formula; symmetry; system; method; remark; surface energy per unit area [J/m²]
C54 titanium disilicide(110) slab; -; slab thickness = 8.2 Å; vdW-DF-C09; doubtful: it includes the strain energy of another functional's geometry; 2.72
calcium zinc oxide CaZn₃O₄; Amm2; (010) slab, slab thickness = 11.8 Å; DFT (PBEsol); doubtful: the cells may differ in a second way, such as a distortion that only some of them made, so their differences needn't come from the stated change; 0.79
delta-hafnium mononitride(001) slab; -; slab thickness = 20.4 Å; DFT (PBEsol); doubtful: it includes the strain energy of another functional's geometry; 1.78
calcium orthoplumbate (Ca₂PbO₄); Pbam; (010) slab, slab thickness = 14.9 Å; DFT (PBE); -; 0.97
wurtzite aluminum arsenide(101̄0) slab; P6₃mc; slab thickness = 7.0 Å; DFT (r2SCAN); -; 0.75
platinum nickel silicide PtNiSi₂; P4mm; (110) slab, slab thickness = 4.6 Å; DFT (PBEsol); -; 0.97
AgCuO; P4322; (100) surface, 13.2 Å film; PET-MAD-S 1.6 (machine-learned potential); -; 0.89
WC-type vanadium mononitride(112̄0) slab; -; slab thickness = 9.5 Å; SevenNet-l3i5 (machine-learned potential); -; 3.04
Al1 As3 B1 In1(100) slab; Imm2; slab thickness = 5.7 Å; DFT (r2SCAN); -; 0.71
WMo; Cmmm; (010) surface, 6.7 Å film; rev-vdW-DF2; -; 3.43
ordered InAs₀.₆Sb₀.₄(100) slab; I4̄m2; slab thickness = 8.9 Å; MACE-MPA-0+D3(BJ) (machine-learned potential); -; 0.60
ferroelectric LN(112̄0) slab; -; slab thickness = 5.1 Å; DFT (PBE); doubtful: it includes the strain energy of another functional's geometry; 0.73